Calculated properties

Task: estimate the r2SCAN + T-matrix and Boltzmann transport result for Ga on C's site in 3C-SiC (F-43m) (charge -1, no free-carrier scattering, 1e20 defects/cm³) (remark: this method missed its lab check on dopants that give free carriers; the defect's scattering is probably a little low).
Answer: mean phonon-defect scattering rate (2 THz) 0.51 ns⁻¹, mean phonon-defect scattering rate (3 THz) 4.3 ns⁻¹, mean phonon-defect scattering rate (4 THz) 42 ns⁻¹, mean phonon-defect scattering rate (6 THz) 180 ns⁻¹, mean phonon-defect scattering rate (8 THz) 130 ns⁻¹ and mean phonon-defect scattering rate (12 THz) 120 ns⁻¹